compound; symmetry; system; theory; remark; surface formation energy [J/m^2]
C15 HfW2; -; (331) face; DFT (r2SCAN); -; 3.41
CuMn2Ti3(PO4)6; P1; (010) surface; DFT (r2SCAN); may be polar; 0.67
Ca5P8; C2/m, monoclinic; (010) face; DFT (r2SCAN); -; 0.72
Zn4MnSe5; Cm, monoclinic; (010) face; DFT (r2SCAN); -; 0.44
ZrNbCu; P4/nmm, tetragonal; (110) face; DFT (r2SCAN); -; 1.83
PdPS; Pbcn, orthorhombic; (100) face; r2SCAN+rVV10; -; 0.24
Hf2Zr6Pd3Ag; P4/mmm, tetragonal; (110) face; DFT (r2SCAN); -; 1.87
AlS; R3m; (0001) surface; r2SCAN+rVV10; -; 0.12